ZrGeSiO6 (P2) by DFT-PBE (remark: doubtful) -> reciprocal of the direction-averaged inverse hole effective mass 2.622 m₀
NaHHf2O5 (Cm) by DFT-PBE (remark: doubtful) -> reciprocal of the direction-averaged inverse hole effective mass 1.611 m₀